{"formula": "NH₂/H-terminated AlN(10-10) (one NH₂ on each surface Al, one H on each surface N)", "case": "band of the scissor of NH2 bonded to Hf (mixed with the scissor of NH2 bonded to Al; 3 modes per cell) at the reacting site before the step N-H* + N-Hf(NH2)3* → (N)2Hf(NH2)2* + NH3 (earlier: HfCl4 binds at N-H and loses Cl as HCl, then NH3 replaces the grafted group's Cl with NH2, releasing HCl (three times)), cell covering 0.9 square nanometres", "xc": "r2SCAN+rVV10", "lowest harmonic frequency in the band [cm-1]": 1535, "ν̃_harm of the band's highest-wavenumber component [cm-1]": 1562}
{"formula": "bare Ir(111) surface", "case": "band of the symmetric C-H stretch of CH2 bonded to two C (2 modes per cell) at the reacting site after the step Ru(EtCp)2 → C14H17Ru* + H* (Ru(EtCp)2 dissociates at a C-H bond of an ethyl's CH3), cell covering 1.0 square nanometres", "xc": "r2SCAN+rVV10", "remark": "such values missed their lab check in r2SCAN+rVV10; the product may have lower forms", "lowest harmonic frequency in the band [cm-1]": 2963, "ν̃_harm of the band's highest-wavenumber component [cm-1]": 2970}
{"formula": "Ru(0001), with a quarter layer of O in hcp hollows (2×2)", "case": "band of the antisymmetric deformation of CH3 bonded to Pt (mixed with the bend of CH bonded to two C and Pt; 6 modes per cell) at the reacting site after the step Pt(MeCp)Me3 → C9H15Pt* + H* (Pt(MeCp)Me3 dissociates at a C-H bond of the ring's methyl), cell covering 1.0 square nanometres", "xc": "r2SCAN+rVV10", "remark": "such values missed their lab check in r2SCAN+rVV10; the product may have lower forms", "lowest harmonic frequency in the band [cm-1]": 1436, "ν̃_harm of the band's highest-wavenumber component [cm-1]": 1465}
{"formula": "α-cristobalite SiO2(101) with 4.9 single silanols per nm²", "case": "band of the C-C stretch of CH bonded to two C and Hf (mixed with the bend of CH bonded to two C and Hf; 2 modes per cell) at the reacting site after the step O-H* + HfCp(NMe2)3 → O-Hf(C5H5)(NMe2)2* + HNMe2, 1.6 nm² cell", "xc": "r2SCAN+rVV10", "remark": "such values missed their lab check in r2SCAN+rVV10; the product may have lower forms", "lowest harmonic frequency in the band [cm-1]": 1389, "ν̃_harm of the band's highest-wavenumber component [cm-1]": 1395}
{"formula": "β-Si3N4(0001) with 6.0 OH and 6.0 NH per nm²", "case": "band of the O-H stretch of hydrogen-bonded OH bonded to Si (3 modes per cell) at the reacting site before the step O-H* + HfCl4 → O-HfCl3* + HCl, 1.5 nm² cell", "xc": "r2SCAN+rVV10", "remark": "such values missed their lab check in r2SCAN+rVV10", "lowest harmonic frequency in the band [cm-1]": 3602, "ν̃_harm of the band's highest-wavenumber component [cm-1]": 3611, "harmonic IR band position for out-of-plane polarization [cm-1]": 3602, "harmonic wavenumber for an electric field parallel to the surface [cm-1]": 3607}
{"formula": "Si(100)-(2×1)-H phase with all dimers doubly occupied as H–Si–Si–H", "case": "band of the umbrella of CH3 bonded to N (2 modes per cell) at the reacting site after the step Si-H* + Mo(NtBu)2(NMe2)2 → Si-Mo(NtBu)2(NMe2)* + HNMe2, cell covering 1.2 square nanometres", "xc": "r2SCAN+rVV10", "remark": "the product may have lower forms", "lowest harmonic frequency in the band [cm-1]": 1415, "ν̃_harm of the band's highest-wavenumber component [cm-1]": 1440}
{"formula": "clean Si0.25Ge0.75(001)-2×1", "case": "band of the bend of SiH bonded to two Ge and Si (2 modes per cell) at the reacting site after the step AsH3(g) → AsH2* + H* (at the two atoms of one dimer (bare Si and bare Si)), 2.5 nm² cell", "xc": "r2SCAN+rVV10", "remark": "the product may have lower forms", "lowest harmonic frequency in the band [cm-1]": 608, "ν̃_harm of the band's highest-wavenumber component [cm-1]": 616}